Computed values

DFT (PBEsol) predicts that Co4CuTa3 (Pmmm) has a formation energy of -0.11 eV per atom. HSE06+D3(BJ) gives O4Sb2Sr3Te2 (R-3m) (remark: doubtful: it includes the strain energy of another functional's geometry) a formation energy of -1.65 eV per atom. DFT (PBEsol) predicts that MgHgZn3Se5 (Imm2) has a formation energy of -0.67 eV per atom. HSE06 hybrid DFT gives IrTa (P4/nmm) (remark: doubtful: it includes the strain energy of another functional's geometry) a formation energy of -0.48 eV per atom. MACE-MPA-0+D3(BJ) (machine-learned potential) predicts that C4H5NO4Se (P-1) has a formation energy of -0.46 eV per atom. r2SCAN+D4 predicts that C6H8F4Hg2N2 (P-1) has a formation energy of -0.52 eV per atom. r2SCAN+rVV10 gives Hf3Pd4Si4 (Immm) a formation energy of -0.87 eV per atom. rev-vdW-DF2 gives Ni2SSe3 (C2/m) (C2/m order with 33% unlike pairs) a formation energy of -0.33 eV per atom. MS-B86bl gives NbPtTa (P4/nmm) a formation energy of -0.45 eV per atom. PET-MAD-S 1.6 (machine-learned potential) gives TaTiW2 (Fm-3m) a formation energy of -0.06 eV per atom. MS0 predicts that Sr4TiGeO8 (Cmmm) (remark: doubtful: it includes the strain energy of another functional's geometry) has a formation energy of -2.96 eV per atom. SevenNet-l3i5+D3(BJ) (machine-learned potential) gives Cl5GaH2 (P1) a formation energy of -0.89 eV per atom. HSE06 hybrid DFT gives LaPt (P6_3/mmc) a formation energy of -1.25 eV per atom. Experimentally, LaPt (Cmcm) has a formation enthalpy of -199 kJ/mol (298 K, high temperature calorimetry). PET-OMat-S (machine-learned potential) gives Al3Fe2Mn (Cmmm) a formation energy of -0.31 eV per atom. PET-OMat-S (machine-learned potential) gives MgAuP (P63/mmc) a formation energy of -0.30 eV per atom. r2SCAN meta-GGA gives AlLu2Si2 (Immm) a formation energy of -0.74 eV per atom. MS0 gives Pb3Se2SnTe2 (P4mm) (remark: doubtful: it includes the strain energy of another functional's geometry) a formation energy of -0.37 eV per atom. PET-OMat-S (machine-learned potential) gives K2Ga3 (I4/mmm) a formation energy of -0.14 eV per atom. vdW-DF2 gives Sb3Se8V (R-3m) a formation energy of -0.25 eV per atom. AM05 predicts that NbS8Ta (P422) has a formation energy of -0.55 eV per atom. DFT (PBEsol) gives Cu2Ge3Se5 (R-3m) a formation energy of -0.19 eV per atom. r2SCAN meta-GGA predicts that Cd2HgS4Zn (Cm) has a formation energy of -0.68 eV per atom. r2SCAN meta-GGA predicts that PbMg7S6Se2 (P3m1) has a formation energy of -1.44 eV per atom. r2SCAN meta-GGA predicts that Pd12AuIn3 (P4/mmm) has a formation energy of -0.38 eV per atom. vdW-DF-C09 gives CsPbSb (P6_3mc) a formation energy of -0.43 eV per atom. HSE06 hybrid DFT predicts that MgCdSn2Sb4 (I-4) has a formation energy of -0.16 eV per atom. DFT (PBEsol) predicts that BeCuGaS3 (Cc) has a formation energy of -0.75 eV per atom. r2SCAN meta-GGA gives C12H14N4O6Cd (P-1) (remark: doubtful: it includes the strain energy of another functional's geometry) a formation energy of -0.44 eV per atom. MS1 predicts that ScCN2F (Cmcm) (remark: doubtful: it includes the strain energy of another functional's geometry) has a formation energy of -1.52 eV per atom. DFT (PBEsol) gives LiFeO3 (R-3) a formation energy of -1.50 eV per atom. HSE06 hybrid DFT predicts that NbRu2Pt (P4/mmm) (remark: doubtful: it includes the strain energy of another functional's geometry) has a formation energy of -0.55 eV per atom. DFT-LDA gives Hf3P4Zr (P3m1) (remark: doubtful: it includes the strain energy of another functional's geometry) a formation energy of -1.42 eV per atom.